First-principles data

When the etch step (*Ge)GeH(OH)2 + HF(g) → *GeH + GeHF(OH)2(g) (HF breaking the last Ge-Ge back bond) on Ge(111) with a single hydrogen atom chemisorbed on each first-layer germanium atom (1.25 nm² surface cell) is calculated with r2SCAN+rVV10, the ΔE_ZPE, adsorbed reactant to TS is -0.15 eV, the zero-point energy difference, transition state minus isolated reactants is -0.05 eV, the zero-point energy correction to the adsorption energy prior to reaction is 0.1 eV and the vibrational zero-point energy of the separated products relative to that of the separated reactants is -0.01 eV.